Task: estimate the DFT-r2SCAN result for Ti2HfBa3O9 [P-3m1].
Answer: bulk modulus 177 GPa

Task: estimate the DFT-r2SCAN result for Ca3MgAl8 [R3m].
Answer: bulk modulus 62 GPa